DFT results

the gas-phase dissociation ZrH(iPr)3 → Zr(iPr)3 + H was studied in B2GP-PLYP-D3(BJ)//ωB97X-D3(BJ) (remark: not checked against measurements), where its bond dissociation energy at 0 K equals 3.25 eV.
Within r2SCAN on HSE06 geometries, Al on Si's site next to Zr on Si's site in alpha-quartz SiO2 (space group P3221) (charge 0, spin 1/2, about C1 symmetry, nucleus: O with 1 Al at 1.80 Å and 1 Zr at 2.03 Å, with the most spin) (remark: HSE06, which gave the structure, may spread the hole too far) is found to have a quadrupole coupling eQVzz/h of ¹⁷O of -11.1 MHz and a net spin on the atom (in its Voronoi cell) of 0.635 electrons.
Within r2SCAN+rVV10, a loss peak (mostly the O-H stretch of hydrogen-bonded OH bonded to Al and In) in the infrared difference spectrum (after less before, reacting groups only, field normal to the surface, 20 cm-1 line width) of the step O-AlCl2* + H2O → O-AlCl(OH)* + HCl (earlier: AlCl3 monomer binds at O-H and loses Cl as HCl) on amorphous InGaZnO₄ with a surface OH density of 6.9 nm⁻² (simulation cell of 1.2 nm²) (remark: not checked against measurements; one small patch, and a learned potential made the glass; noisy force constants; the product may have lower forms) is found to have an infrared intensity lost (per cell, as that of one line of the same height) of 210 km/mol.
Within r2SCAN+rVV10, the band of the Mo-Cl stretch of Cl bonded to Mo (3 modes per cell) at the reacting site after the step O-H* + MoCl5 → O-MoCl4* + HCl on hydroxylated (0001) surface of α-Al₂O₃ at a bridging OH coverage of 15.3 nm⁻² (simulation cell of 1.4 nm²) (remark: such values missed their lab check in r2SCAN+rVV10; the product may have lower forms; less sure, as it couples to atoms that were held) is found to have a harmonic wavenumber (intensity-weighted mean) of 359 cm-1 and a harmonic wavenumber with D in place of H of 352 cm-1.